Calculated properties

Q: What does HISS give for RhSi<sub>2</sub> [Fm-3m, cubic]?
A: The calculated energy gap is 0.00 eV.

Q: What does HSE give for Pb6CdSe7 [I4/mmm] (-0.5% biaxial strain in the (110) plane)?
A: The lattice constant a is 4.334 angstrom, the c is 42.37 angstrom, the ρ is 7.965 g/cm3, the average nearest-neighbour interatomic distance is 2.917 angstrom, the shortest Cd–neighbor distance in the first coordination shell is 2.753 angstrom and the first-shell Cd bond distance (max.) is 3.074 angstrom.